DFT results

crystal & space group & theory & remark & onset of direct absorption at 1 per μm [eV] & theoretical onset above band gap [eV] & onset of direct absorption at 10 per μm [eV] & direct absorption at 589 nm [per μm] & efficiency of an ideal solar cell 0.5 μm thick by direct absorption [%] \\
\hline
monoclinic potassium gadolinium double tungstate & - & r2SCAN shifted to the HSE06 gap & - & 5.32 & 0.10 & 5.46 & 0.00 & 0.0 \\
PtC$_{10}$N$_2$H$_8$Cl$_2$F$_2$ & P$\bar{1}$ & r2SCAN+rVV10 shifted to the HSE06 gap & - & 4.14 & 0.46 & 4.19 & 0.00 & 0.2 \\
C$_{12}$H$_{18}$CuN$_4$O$_4$ & P2$_1$ & r2SCAN+rVV10 shifted to the HSE06 gap & - & 3.41 & 0.05 & 4.50 & 0.00 & 0.7 \\
ordered Rb$_{1.5}$K$_{0.5}$Te & P$\bar{4}$m2 & r2SCAN+rVV10 shifted to the HSE06 gap & - & 2.96 & 0.25 & 3.57 & 0.00 & 4.6 \\
NiCaF$_5$ & C2/c & r2SCAN+U shifted to the HSE06 gap & - & 3.65 & 0.20 & 4.98 & 0.00 & 0.6 \\
Na3CoGa3O8 & R-3m & r2SCAN+U shifted to the HSE06 gap & - & 3.35 & 0.40 & 3.57 & 0.00 & 2.1 \\
C$_{14}$H$_{18}$N$_2$O$_5$Zn & C2/c & r2SCAN+rVV10 shifted to the HSE06 gap & - & 4.56 & 1.07 & 4.94 & 0.00 & 0.0 \\
GaMnCe$_3$S$_7$ & P6$_3$ & r2SCAN shifted to the HSE06 gap & - & 3.05 & 0.07 & 3.88 & 0.00 & 3.2 \\
PuPmO$_4$ & R$\bar{3}$m & r2SCAN shifted to the HSE06 gap & 4f levels left out & 2.92 & 0.35 & 3.14 & 0.00 & 5.1 \\
CaAl$_2$Si$_2$O$_8$ (CAS2) & P$\bar{3}$c1 & r2SCAN shifted to the HSE06 gap & - & 7.44 & 0.80 & 8.34 & 0.00 & 0.0 \\
Sr$_{2}$Eu(PO$_{4}$)$_{2}$ & R$\bar{3}$m, no. 166 & r2SCAN shifted to the HSE06 gap & - & 4.14 & 0.74 & 9.23 & 0.00 & 0.3 \\
Rb$_3$NpO$_4$(OH)$_2$·3H$_2$O & C2/c & r2SCAN shifted to the HSE06 gap+SOC & - & 3.86 & 0.40 & 4.80 & 0.00 & 0.3 \\
MnBi$_2$Cl$_8$ & C2/m & r2SCAN+U+rVV10 shifted to the HSE06 gap & - & 3.54 & 0.07 & 4.82 & 0.00 & 0.9 \\
MoSrRbF6 & Imma & r2SCAN+U shifted to the HSE06 gap & - & 5.44 & 1.84 & 7.74 & 0.00 & 0.0 \\
BiGd$_3$O$_7$ & Cmcm & r2SCAN shifted to the HSE06 gap & - & 3.06 & 0.35 & 3.70 & 0.00 & 3.5 \\
InFeO$_2$Cl$_2$ & Pmm2 & r2SCAN+U+rVV10 shifted to the HSE06 gap & - & 3.49 & 0.06 & 3.70 & 0.00 & 1.3 \\
C$_9$H$_6$F$_3$NOS & P2$_1$ & r2SCAN+rVV10 shifted to the HSE06 gap & - & 4.34 & 0.01 & 4.35 & 0.00 & 0.0 \\
AcRhB$_2$O$_6$ & R$\bar{3}$ & r2SCAN shifted to the HSE06 gap & - & 4.03 & 0.24 & 4.25 & 0.00 & 0.0 \\
CdTl$_3$Cs$_3$Br$_8$ & R$\bar{3}$m & r2SCAN+rVV10 shifted to the HSE06 gap & - & 4.39 & 0.35 & 4.67 & 0.00 & 0.0 \\
UBr3F & C2/m & r2SCAN+rVV10 shifted to the HSE06 gap & - & 3.14 & 0.10 & 4.55 & 0.00 & 2.9 \\
clinokurchatovite (MgCaB$_2$O$_5$) & - & r2SCAN shifted to the HSE06 gap & - & 7.88 & 0.52 & 8.49 & 0.00 & 0.0 \\
Ra$_2$NpO$_{10}$P$_2$ & C2/m & r2SCAN shifted to the HSE06 gap & - & 4.41 & 0.72 & 4.69 & 0.00 & 0.0 \\
CeSr$_3$Na$_2$O$_6$ & C2/m & r2SCAN shifted to the HSE06 gap & - & 4.54 & 0.33 & 4.60 & 0.00 & 0.0 \\
Ba3Ir2H12 & P-3m1 & r2SCAN shifted to the HSE06 gap & - & 4.53 & 0.13 & 5.17 & 0.00 & 0.0 \\
Zn$_2$Rb$_6$O$_5$ & C2/m & r2SCAN shifted to the HSE06 gap & - & 2.93 & 0.14 & 4.10 & 0.00 & 5.1 \\
AsPO$_5$ & P2$_1$2$_1$2$_1$ & r2SCAN shifted to the HSE06 gap & - & 5.33 & 0.79 & 6.18 & 0.00 & 0.0 \\
C3H5N9 & P-1 & r2SCAN+rVV10 shifted to the HSE06 gap & - & 5.17 & 0.64 & 5.35 & 0.00 & 0.0 \\
PaNa$_7$O$_6$ & R3 & r2SCAN shifted to the HSE06 gap & - & 4.96 & 0.58 & 5.60 & 0.00 & 0.0 \\
Sc2GaF9 & P-3m1 & r2SCAN shifted to the HSE06 gap & - & 9.26 & 0.18 & 9.46 & 0.00 & 0.0 \\
C16H32CoN2O16P4 & P-1 & r2SCAN+rVV10 shifted to the HSE06 gap & - & 7.42 & 2.51 & 7.64 & 0.00 & 0.0 \\
Mg$_3$Ca$_2$H$_{10}$ & C2/m & r2SCAN shifted to the HSE06 gap & - & 3.98 & 0.48 & 4.54 & 0.00 & 0.1 \\
InNaF$_4$ & P3$_1$ & r2SCAN shifted to the HSE06 gap & - & 6.82 & 0.26 & 7.46 & 0.00 & 0.0 \\